DFT results

Sr2PtCu3 [R-3m] by WC (remark: doubtful: it includes the strain energy of another functional's geometry) → energy of formation -0.2 eV/atom
Sr3Lu2Ag2O5Se2 [I4/mmm] by GGA-PBEsol → energy of formation -2.4 eV/atom